At the r2SCAN meta-GGA level, CeAuZn (Pnma) shows a mean atomic volume of 22 Å3/atom.